When In₃Al₂GaSb₆ in No. 157 is calculated with PBEsol0 (remark: doubtful: it includes the strain energy of another functional's geometry), the E_mix (ref. InGaSb₂ and InAlSb₂, both P3m1) is 0.028 meV/atom.